Calculated properties

fourfold-coordinated vacancy adjacent to Sc in HfO<sub>2</sub> at Δμ(O) = −3 eV / r²SCAN (Freysoldt) / thermal depth of the first trapped electron 1.84 eV / relaxation energy (1st e⁻) 1.09 eV